At the r2SCAN meta-GGA level, N at the Σ27 (115)[1-10] symmetric tilt grain boundary in fcc Cu (one solute atom per 1.00 nm²) (remark: not checked against measurements) shows a segregation energy of the interstitial solute to the free surface, referenced to an interstitial site in bulk Cu, most favourable site on either fracture surface (negative favours segregation) of -1.60 eV.